First-principles data

Within r2SCAN+rVV10, an M-phase (P21/c) HfO2 (101) film with 3 layers of metal ions and vacuum on both sides (uncovered surfaces) (remark: this method missed its lab check; the film left that phase as it relaxed, and what it became depends on the search) is found to have a surface relaxation of the metal-layer spacing d_1,2 compared with the bulk crystal (first layer outermost, mean of both surfaces) of -10.5 %.
an unsupported 8-cation-layer (110) slab cleaved from ferroelectric o-Hf0.5Zr0.5O2 (Pca21) (both faces modified, each with 3 × (2 F replacing one O) per 37 Å² cell, Hf and Zr occupying alternate planes, polar along c) was studied in r2SCAN+rVV10 (remark: not checked against measurements; it may have no barrier to the lower form; only metastable), where its surface relaxation of the metal-layer spacing d_1,2 compared with the bulk crystal (first layer outermost, mean of both surfaces) equals 6.6 %, its surface relaxation of the metal-layer spacing d_2,3 compared with the bulk crystal (first layer outermost, mean of both surfaces) equals 2.8 %, its surface relaxation of the metal-layer spacing d_3,4 compared with the bulk crystal (first layer outermost, mean of both surfaces) equals 0.1 % and its surface relaxation of the metal-layer spacing d_4,5 compared with the bulk crystal (first layer outermost, mean of both surfaces) equals -0.4 %.
an M-phase (P21/c) ZrO2 (-111) film with 3 layers of metal ions and vacuum on both sides (uncovered surfaces) was studied in r2SCAN+rVV10 (remark: this method missed its lab check), where its surface relaxation of the metal-layer spacing d_1,2 compared with the bulk crystal (first layer outermost, mean of both surfaces) equals 0.6 %.
an unsupported (210) thin film of brookite-phase TiO2 with 3 cation layers (clean slab, indexed to a 9.2 × 5.4 × 5.1 Å bulk cell) was studied in r2SCAN+rVV10 (remark: this method missed its lab check), where its surface relaxation of the metal-layer spacing d_1,2 compared with the bulk crystal (first layer outermost, mean of both surfaces) equals -0.4 %.